DFT results

Formula	Symmetry	Functional	Offset of the lowest direct gap above the band gap computed with DD-r²SCANH [eV]
monoclinic (CO2)2(SO3)	P2_1	DD-r2SCANH	0.20